Simulation summary

Calculations on the reaction Sb(CH3)3(g) → Sb(CH3)2* + CH3* (dissociative adsorption) at two bonded surface atoms (bare Si and bare Si) on otherwise H-passivated Si(110) surface (A = 1.25 nm² per surface cell) with r2SCAN+rVV10 yield a Sb-Si distance at the transition state (a bond that the reaction forms) of 2.65 Å, a C-Si distance at the transition state (a bond that the reaction forms) of 4.18 Å, a Sb-C distance at the transition state (a bond that the reaction breaks) of 3.00 Å and a lower bound on the transition state's imaginary frequency of 60 cm-1.

With r2SCAN+rVV10, we obtain for the reaction 2 Sb (top layer) → Sb2(g) + a dimer vacancy (desorption of a group V dimer) at the two atoms of one dimer (bare Sb and bare Sb) on clean Si(001)-2×1, strained by −3.0% in its plane, with its top layer of Sb (2.22 nm² cell) a Sb-Si distance at the transition state (a bond that the reaction breaks, shortest of 4) of 2.89 Å, a Sb-Si distance at the transition state (a bond that the reaction breaks, longest of 4) of 3.55 Å and a lower bound on the transition state's imaginary frequency of 156 cm-1.